{"formula": "ZrRhAl₅", "sg": "P4/mmm, tetragonal", "xc": "MS-PBEl", "remark": "doubtful: it includes the strain energy of another functional's geometry", "ΔHf [eV/atom]": -0.65}
{"formula": "TaW₂B₆", "sg": "R3̄m, rhombohedral", "xc": "RPA@r2SCAN", "ΔHf [eV/atom]": -0.27}
{"formula": "åkermanite-type Sr₂CuSi₂O₇", "xc": "PBEsol", "ΔHf [eV/atom]": -2.62}
{"formula": "Sc10SnSiSe8", "sg": "P4/m", "xc": "r2SCAN", "ΔHf [eV/atom]": -1.63}
{"formula": "W₂AlGe₃", "sg": "Amm2, orthorhombic", "xc": "TM", "remark": "doubtful: it includes the strain energy of another functional's geometry", "ΔHf [eV/atom]": -0.16}
{"formula": "NbSn₂PtTe₂Se₆", "sg": "P1̄, triclinic", "xc": "r2SCAN+D3(BJ)", "ΔHf [eV/atom]": -0.43}
{"formula": "Y₆AsS₅", "sg": "C2/m, monoclinic", "xc": "mBEEF", "remark": "doubtful: it includes the strain energy of another functional's geometry", "ΔHf [eV/atom]": -2.10}
{"formula": "ZrMoSi", "sg": "Pnma", "xc": "MACE-MPA-0 (machine-learned potential)", "ΔHf [eV/atom]": -0.74}
{"formula": "FeAuSb₄", "sg": "P2₁/c, monoclinic", "xc": "MS0", "remark": "doubtful: it includes the strain energy of another functional's geometry", "ΔHf [eV/atom]": -0.09}
{"formula": "Ag₅Cu", "sg": "P3̄m1, trigonal", "xc": "r2SCAN", "ΔHf [eV/atom]": 0.06}
{"formula": "CsOsNO₃", "sg": "Pnma, orthorhombic", "xc": "r2SCAN", "ΔHf [eV/atom]": -1.08}
{"formula": "Mg3YCu3", "sg": "P63/m", "xc": "SOGGA", "remark": "doubtful: it includes the strain energy of another functional's geometry", "ΔHf [eV/atom]": -0.08}
{"formula": "Ga₄N₂PAs", "sg": "Cm, monoclinic", "xc": "r2SCAN+D4", "remark": "doubtful: it includes the strain energy of another functional's geometry", "ΔHf [eV/atom]": -0.25}
{"formula": "SrCa₃Pd₄Cu₂Ge₆", "sg": "Cm, monoclinic", "xc": "PET-OMat-S (machine-learned potential)", "ΔHf [eV/atom]": -0.60}
{"formula": "SnSeTe", "sg": "Pnma, orthorhombic", "xc": "r2SCAN", "remark": "doubtful: it includes the strain energy of another functional's geometry", "ΔHf [eV/atom]": -0.22}
{"formula": "Ti₂Rh₃Cu", "sg": "P3̄m1, trigonal", "xc": "SOGGA", "remark": "doubtful: it includes the strain energy of another functional's geometry", "ΔHf [eV/atom]": -0.65}